Calculated properties

| Formula | Symmetry | Case | Functional | Remark | Result |
|---|---|---|---|---|---|
| FeGaInMn | Pmmm | - | HSE06 hybrid DFT | - | lowest zone-center optical phonon frequency (negative if imaginary) 96.01 cm⁻¹ |
| AlAsBN | Pmm2 | on the lattice of AlBNP | PET-MAD-S 1.6 (machine-learned potential) | doubtful: it relaxed to a cell whose proportions differ from the given one's by over 8% | lowest zone-center optical phonon frequency (negative if imaginary) 210.2 cm⁻¹ |
| InOSr3 | Pm-3m | - | DFT-LDA | - | lowest zone-center optical phonon frequency (negative if imaginary) 83.63 cm⁻¹ |
| BaMg2AgZn | I4mm | - | HSE06 hybrid DFT | - | lowest zone-center optical phonon frequency (negative if imaginary) 78.76 cm⁻¹ |
| Cu4PdSn | F-43m | - | PET-MAD-S 1.6 (machine-learned potential) | - | lowest zone-center optical phonon frequency (negative if imaginary) 44.94 cm⁻¹ |
| Cu6PdPt | P4/mmm | - | DFT (PBEsol) | - | lowest zone-center optical phonon frequency (negative if imaginary) 99.85 cm⁻¹; basal-plane resistivity due to electron-phonon scattering at 300 K 3.254 μΩ cm; phonon-limited resistivity along the c axis at 300 K 3.190 μΩ cm; electron-phonon coupling constant λ 0.120; electron MFP at 300 K 29.04 nm |
| Fe5Ga | Cmmm | +1.6% biaxial strain in the (001) plane, other dimensions held | r2SCAN meta-GGA | - | lowest zone-center optical phonon frequency (negative if imaginary) 96.47 cm⁻¹ |
| HfMnRhRu | F-43m | - | HSE06 hybrid DFT | - | lowest zone-center optical phonon frequency (negative if imaginary) 159.5 cm⁻¹ |
| BaLaNbO6Zn | P1 | - | DFT (PBEsol) | - | lowest zone-center optical phonon frequency (negative if imaginary) 97.36 cm⁻¹; mean clamped-ion dielectric constant 5.305; n_avg (long-wavelength limit, mean over directions) 2.303 |
| Lu2O6ScSn3 | C2/m | - | r2SCAN meta-GGA | - | lowest zone-center optical phonon frequency (negative if imaginary) 53.17 cm⁻¹ |
| Al3AsP2 | C222 | - | GFN1-xTB (tight binding) | - | lowest zone-center optical phonon frequency (negative if imaginary) 84.28 cm⁻¹ |
| LiSSb | P21/m | - | DFT (PBEsol) | - | lowest zone-center optical phonon frequency (negative if imaginary) 39.52 cm⁻¹ |